Calculated properties

Formula	Space group	System	Method	Remark	Surface energy per unit area [J/m2]
rhombohedral Al3 Co14 Pr2(0001) surface	No. 166	-	r²SCAN	-	1.8
Al4C2SeS	I-4	(112) surface	r²SCAN	may be polar	2.0
trigonal N1 Zr6(10-10) surface	No. 162	-	r2SCAN+rVV10	-	1.9
hexagonal Fe5 Th1(11-21) surface	No. 191	-	r²SCAN	-	1.9
Ba5Al6O14	Cmc21	(101) surface	r²SCAN	-	0.9
tetragonal Fe6 Ge1 Si1(112) surface	No. 123	-	r²SCAN	-	1.9
tetragonal Ag1 Cu4 Zn5(111) surface	No. 123	-	r²SCAN	-	1.3
monoclinic Br6 Cu2 Mo1(11-1) surface	No. 12	-	r2SCAN+rVV10	-	0.2
triclinic Al8 Cd7 Hg1 Sb8 Te8(2-15) surface	No. 1	-	r²SCAN	-	0.4
trigonal Cu1 Rh3 Ti2(0001) surface	No. 164	-	r²SCAN	-	2.4
monoclinic Ag1 As4 Ho4 Pd3(001) surface	No. 6	-	r²SCAN	-	0.8
monoclinic Co1 S8 Ti4(100) surface	No. 12	-	r²SCAN	-	0.5
cubic I3 La3 Pb1(110) surface	No. 214	-	r²SCAN	-	0.4
TiTaC	C2/m	(201) surface	r²SCAN	-	2.7
tetragonal Ca1 La4 N4(101) surface	No. 87	-	r²SCAN	-	0.7
monoclinic B3 Ba1 Li1 S6(10-1) surface	No. 9	-	r²SCAN	may be polar	0.3
monoclinic Hg1 La2 O2 S2(401) surface	No. 12	-	r²SCAN	-	0.6
monoclinic Hf1 O1 Zr4(110) surface	No. 15	-	r²SCAN	-	2.0
NiHf15O32	P1	(-311) surface, no spin	r²SCAN	may be polar	1.4
tetragonal F4 Zr1(001) surface	No. 139	-	r2SCAN+rVV10	-	0.3
cubic N1 Zn3 Zr3(100) surface	No. 227	-	r²SCAN	-	2.0
orthorhombic Cs1 Cu1 Lu2 Se4(011) surface	No. 63	-	r²SCAN	-	0.5
orthorhombic Ga3 Th2 Zn1(111) surface	No. 69	-	r2SCAN+rVV10	-	1.5
Ba2CdAs2	Cmc21	(150) surface	r2SCAN+rVV10	-	0.7